When Rh/Rh(111), single adatom at a B-type step with alternating Rh and In edge atoms is calculated with transition-state theory on RPBE with PBEsol's prefactor (remark: the same calculation in r2SCAN+rVV10 missed its lab check on barriers; the adatom is metastable, as it's lower once it enters or rearranges the surface; the added element's arrangement is assumed), the rate per path of descending the step by a hop (25 °C) is 0.066 s⁻¹, the rate per path of descending the step by a hop (100 °C) is 33 s⁻¹, the rate per path of descending the step by a hop (250 °C) is 39000 s⁻¹ and the rate per path of descending the step by a hop (400 °C) is 2e+06 s⁻¹.
When a single Cu adatom at an A-type step on Cu(111) with In in every other edge site is calculated with transition-state theory on r2SCAN+rVV10 (remark: this method missed its lab check on barriers; the adatom is metastable, as it's lower once it enters or rearranges the surface; the added element's arrangement is assumed), the rate per path of descending the step by a hop (25 °C) is 180 s⁻¹, the rate per path of descending the step by a hop (100 °C) is 23000 s⁻¹, the rate per path of descending the step by a hop (250 °C) is 6e+06 s⁻¹ and the rate per path of descending the step by a hop (400 °C) is 1.3e+08 s⁻¹.
When Ir/Ir(111), single adatom at a B-type step with alternating Ir and In edge atoms is calculated with transition-state theory on RPBE with r2SCAN+rVV10's prefactor (remark: the same calculation in r2SCAN+rVV10 missed its lab check on barriers; the adatom is metastable, as it's lower once it enters or rearranges the surface; the added element's arrangement is assumed), the rate per path of descending the step by a hop (25 °C) is 0.0035 s⁻¹, the rate per path of descending the step by a hop (100 °C) is 3.1 s⁻¹, the rate per path of descending the step by a hop (250 °C) is 7300 s⁻¹ and the rate per path of descending the step by a hop (400 °C) is 540000 s⁻¹.